* a free-standing (011) film of 8 cation layers cut from polar orthorhombic (Pca21) ZrO2, polar axis c, with 3 × (O added as a peroxide) on each face per 38 Å² cell: r²SCAN+rVV10 (remark: not checked against measurements) ΔE_vac (P+ surface minus P− surface) -1.04 eV
* polar o-phase (Pca21) Hf₀.₅Zr₀.₅O₂ (111) film with 5 layers of metal ions and vacuum on both sides, both faces modified, each with 4 × (2 F replacing one O) per 45 Å² cell, Hf and Zr occupying alternate planes, polar along c: r²SCAN+rVV10 (remark: not checked against measurements) ΔE_vac (P+ surface minus P− surface) -0.50 eV, ionization potential change ΔI compared with the bare slab (bulk valence band top to vacuum level, both faces averaged) 1.48 eV